compound, symmetry, case, theory, remark, result, experimental value
SnPSe3, P21/c, "-3% uniaxial strain along [100], other dimensions held", DFT-PBE, -, reciprocal of the direction-averaged inverse hole effective mass 0.745 mₑ; energy difference ΔE with respect to the unstrained lattice 3.958 meV/atom; tension-positive uniaxial stress -1.480 GPa, -
AgBiSeTe, R3m, +2.4% biaxial strain in the (11-20) plane, DFT-PBE, -, reciprocal of the direction-averaged inverse hole effective mass 0.279 mₑ, -
B3N2P, Imm2, +1.6% uniaxial strain along [100], GFN1-xTB (tight binding), doubtful, reciprocal of the direction-averaged inverse hole effective mass 0.472 mₑ, -
LaScS3, #62, -2.25% biaxial strain in the (010) plane, DFT-PBEsol, -, reciprocal of the direction-averaged inverse hole effective mass 0.481 mₑ; energy difference ΔE with respect to the unstrained lattice 10.63 meV/atom; avg. in-plane stress (+ = tension) -3.424 GPa, -
Ga2Al2SbPAs2, #39, -, DFT (LDA), -, reciprocal of the direction-averaged inverse hole effective mass 0.148 mₑ, -
HfZrGe2O8, #119, -, DFT (LDA), -, reciprocal of the direction-averaged inverse hole effective mass 2.268 mₑ, -
PbB2GeO6, #148, -, DFT-PBE, -, reciprocal of the direction-averaged inverse hole effective mass 1.937 mₑ, -
HfGeO4, #65, -, DFT-PBE, -, reciprocal of the direction-averaged inverse hole effective mass 1.753 mₑ, -
NaLiBi2O6, #146, -, DFT-PBEsol, doubtful, reciprocal of the direction-averaged inverse hole effective mass 5.138 mₑ, -
ZrTi3O8, #47, -, DFT-PBEsol, -, reciprocal of the direction-averaged inverse hole effective mass 2.333 mₑ, -
CdZn3Te4, #156, -, DFT-PBEsol, -, reciprocal of the direction-averaged inverse hole effective mass 0.227 mₑ, -
Sc2O2S, #194, -, DFT-PBEsol, -, reciprocal of the direction-averaged inverse hole effective mass 0.876 mₑ, -
YTaO4, #65, -, DFT-PBEsol, -, reciprocal of the direction-averaged inverse hole effective mass 2.302 mₑ, -
CSi3O8, #12, -, DFT-r2SCAN, -, reciprocal of the direction-averaged inverse hole effective mass 1.579 mₑ, -
InScN2, #8, -, DFT-PBE, doubtful, reciprocal of the direction-averaged inverse hole effective mass 2.048 mₑ, -
Cd4SeTe3, I-42m, -, PBE+D3, -, reciprocal of the direction-averaged inverse hole effective mass 0.141 mₑ, -
zinc-blende GeC, #216, +1% biaxial strain in the (001) plane, GFN1-xTB (tight binding), -, reciprocal of the direction-averaged inverse hole effective mass 0.491 mₑ; energy difference ΔE with respect to the unstrained lattice 2.203 meV/atom; avg. in-plane stress (+ = tension) 2.806 GPa, -
columbite TiO2, -, -, DFT (LDA), -, reciprocal of the direction-averaged inverse hole effective mass 1.487 mₑ, "TiO2 (anatase, I41/amd): hole mass 0.8 m_e (298 K)"
chalcopyrite ZnGeP2, I-42d, -, optB88-vdW, -, reciprocal of the direction-averaged inverse hole effective mass 0.171 mₑ, hole mass 0.5 m_e (chalcopyrite)
Ti3GeO8, #6, -1% uniaxial strain along [010], DFT-PBEsol, doubtful, reciprocal of the direction-averaged inverse hole effective mass 6.212 mₑ, -
K2NiF4-type Ca2SiO4, #139, "+2% biaxial strain in the (110) plane, other dimensions held", DFT-PBEsol, doubtful, reciprocal of the direction-averaged inverse hole effective mass 1.079 mₑ, -
CdZnTiSe4, #82, +1.5% biaxial strain in the (001) plane, DFT-PBEsol, -, reciprocal of the direction-averaged inverse hole effective mass 0.868 mₑ; energy difference ΔE with respect to the unstrained lattice 1.604 meV/atom; avg. in-plane stress (+ = tension) 0.751 GPa, -
defect chalcopyrite CdGa2Se4, -, -1% biaxial strain in the (001) plane, revTPSS, -, reciprocal of the direction-averaged inverse hole effective mass 0.317 mₑ, -
W3MoTe8, #187, -, DFT-PBE, -, reciprocal of the direction-averaged inverse hole effective mass 0.514 mₑ, -
CaMgAsI, Pmm2, -, DFT (LDA), doubtful, reciprocal of the direction-averaged inverse hole effective mass 1.865 mₑ, -
RbCuO, I4/mmm, -, PBEsol+U, doubtful, reciprocal of the direction-averaged inverse hole effective mass 4.255 mₑ, -
double perovskite Sr2MgWO6, #87, +1% uniaxial strain along [001], DFT-r2SCAN, doubtful, reciprocal of the direction-averaged inverse hole effective mass 1.920 mₑ, -
Zn2Sn2P3As, #5, "+2% biaxial strain in the (010) plane, other dimensions held", DFT-PBE, doubtful: the gap is so narrow that the bands may be inverted, reciprocal of the direction-averaged inverse hole effective mass 0.210 mₑ, -
BeCd2HgS4, #25, -, WC, doubtful, reciprocal of the direction-averaged inverse hole effective mass 0.345 mₑ, -
YInTe2Cl2, -, "sheet, +4.8% biaxial strain in its plane", DFT-PBEsol, -, reciprocal of the direction-averaged inverse hole effective mass 0.876 mₑ, -
ZnPbO2, #99, -1% uniaxial strain along [100], DFT (LDA), doubtful, reciprocal of the direction-averaged inverse hole effective mass 0.814 mₑ, -
kalsilite (KAlSiO4), #173, -, SCAN, -, reciprocal of the direction-averaged inverse hole effective mass 1.962 mₑ, -